DFT results

| compound | symmetry | case | measured | functional | remark | result |
|---|---|---|---|---|---|---|
| GaAlB$_2$P$_4$ | Pm, no. 6 | (100) biaxial strain, ε = -2.4% | - | HSE | - | calculated bandgap 0.8 eV |
| rock-salt lead telluride | - | - | band gap 0.31 eV (rock salt, 300 K) | HSE | - | calculated bandgap 1.2 eV |
| GeSSe | I2$_1$2$_1$2$_1$, no. 24 | - | - | PBEsol+D3 | - | harmonic mean of the directional hole effective masses 1.282 m₀ |
| Cd2SnSiBi4 | I-4 | - | - | r2SCAN+SOC | - | D(E) averaged from about 0.2 eV below to about 0.2 eV above E$_F$ 0.097 states/eV per atom |
| ScZr4TiSi4 | P4/m | - | - | r²SCAN | - | electrical resistivity at 300 K 84 micro-ohm cm |
| Nb$_8$Ir | I4/mmm, no. 139 | - | - | optB88-vdW | - | D(E) averaged from about 0.2 eV below to about 0.2 eV above E$_F$ 0.846 states/eV per atom |
| La2PdIrIn4 | Amm2 | - | - | SOGGA | - | V/N 23 Å³ per atom |
| ZnHg2O3 | Cc | - | - | TM | - | CBM effective mass 0.36 m₀ |
| Ga$_3$N$_2$P | I-4m2, no. 119 | - | - | GGA-PBEsol | - | lowest optical-branch frequency at the BZ center (negative for an imaginary mode) 112.2 1/cm |
| Rb$_2$NaTlI$_4$ | P2/m, no. 10 | - | - | HSE | - | E$_f$ -1.4 eV/atom |
| PbB2HfS6 | R-3 | - | - | GGA-PBEsol | - | calculated minimum direct band gap 1.360 eV |
| Ga4NAs3 | Pmm2 | - | - | GGA-PBEsol | - | D(E) averaged from about 0.2 eV below to about 0.2 eV above E$_F$ 0.038 states/eV per atom |
| Hg$_6$SeTe$_5$ | P3m1, no. 156 | - | - | r²SCAN | - | V/N 35 Å³ per atom |
| Cu4Ag | C2/m | - | - | AM05 | - | D(E) averaged from about 0.4 eV below to about 0.4 eV above E$_F$ 0.299 states/eV per atom |
| FrTl2NbSe4 | I-42m | - | - | r²SCAN | - | harmonic mean of the directional hole effective masses 0.638 m₀; highest Gamma-point phonon wavenumber of the calculated cell 313.8 1/cm |
| vanadium disulfide (VS$_2$) | R3m, no. 160 | uniaxially strained by -2.4% along [1-100] | - | r2SCAN+D3(BJ) | - | V/N 17 Å³ per atom |
| Pb$_2$HgSnSe$_4$ | P2/m, no. 10 | - | - | MACE-MPA-0 (machine-learned potential) | - | E$_f$ -0.4 eV/atom |
| YGa$_2$ | Cmcm, no. 63 | at the lattice parameters of ScGa$_2$ | - | r²SCAN | - | lowest optical-branch frequency at the BZ center (negative for an imaginary mode) 11.86 1/cm |
| KNaSe | P4/nmm, no. 129 | - | - | MACE-MPA-0 (machine-learned potential) | - | B$_0$ 20 GPa |
| KMg2Cd2P3 | R-3m | on the lattice of KMg2Cd2As3 | - | r²SCAN | - | nearest-neighbor distance averaged over all atoms 2.697 Å; P-site bond distance averaged over the first neighbor shell 2.737 Å |
| WMoPt$_2$ | I4/mmm, no. 139 | - | - | LDA (VWN) | - | calculated bandgap 0.0 eV |
| Mo$_4$SiCN$_2$ | Pmm2, no. 25 | - | - | optB88-vdW | - | E$_f$ -0.2 eV/atom |
| HfZrGa | P4/nmm, no. 129 | - | - | GGA-PBEsol | - | D(E) averaged from about 0.2 eV below to about 0.2 eV above E$_F$ 0.930 states/eV per atom; isotropic shear modulus μ (Hill approximation) 46.76 GPa; Hill-averaged Young's modulus 123.4 GPa; stiffness matrix element C11 142.9 GPa; stiffness matrix element C12 102.1 GPa; stiffness matrix element C13 77.01 GPa |
| 4H-SiC | P63mc | +1.6% uniaxial strain along [11-20] | unstrained SiC (4H, P63mc): band gap 3.3 eV (approximate) | GLLB-SC | - | calculated bandgap 3.5 eV |
| TiNiCu$_2$ | P4/nmm, no. 129 | - | - | GGA-PBEsol | without LO-TO splitting | maximum zone-center phonon frequency (no LO-TO splitting) 291 1/cm |
| AuPd | P-6m2, no. 187 | - | - | PET-OMAD-S (machine-learned potential) | - | B$_0$ 188 GPa |
| CdZnSSe | Pmm2 | +2.4% biaxial strain in the (001) plane | - | PBEsol on HSE06 bands + SOC | - | 300 K electron mobility averaged over x, y and z 497.9 cm2/V·s; average electron mobility μ$_e$ parallel to the strain plane at 300 K 502.2 cm2/V·s; out-of-plane component of the electron mobility μ$_n$ under in-plane strain (300 K) 489.1 cm2/V·s; one-third of the trace of the hole mobility tensor at 300 K 53.11 cm2/V·s; 300 K average hole mobility in the plane of the applied strain 60.79 cm2/V·s; μ$_p$ normal to the strained plane at 300 K 37.75 cm2/V·s |
| Cs$_2$Be$_2$BrCl$_5$ | Cm, no. 8 | - | - | r²SCAN | - | V/N 30 Å³ per atom |
| YRuIr | Imma, no. 74 | (001) biaxial strain, ε = -1.5% | - | r²SCAN | - | D(E) averaged from about 0.2 eV below to about 0.2 eV above E$_F$ 0.902 states/eV per atom; elastic strain energy 5.379 meV atom⁻¹; average of the two in-plane principal stresses (tension taken as positive) -3.260 GPa |
| ZnGaSbS | Cm | - | - | SCAN+rVV10 | doubtful: the gap is so narrow that the bands may be crossed or inverted | calculated bandgap 0.1 eV |
| SrAg2GaSn | C2 | - | - | GGA-PBEsol | doubtful: it relaxed to a cell whose proportions differ from the given one's by over 8% | V/N 23 Å³ per atom |
| CuAgHgSnSe$_4$ | I-4, no. 82 | - | - | GGA-PBEsol | - | V/N 26 Å³ per atom |